DFT results

Compound  Symmetry  System  Method  Result
titanium cobalt germanide (Ti4Co7Ge6)  Im-3m  -  r2SCAN  vibrational free energy (50 K) 39 meV/atom; vibrational free energy (100 K) 36 meV/atom; vibrational free energy (200 K) 23 meV/atom; vibrational free energy (298 K) -1 meV/atom; vibrational free energy (600 K) -117 meV/atom; vibrational free energy (1000 K) -328 meV/atom
normal spinel Mg2SnO4  Fd-3m  at 300 K  r2SCAN  cubic forces at classical thermal displacements percent of harmonic 17; four phonon percent of heat carrying phonons scattering 3; tunnelling percent of conductivity 4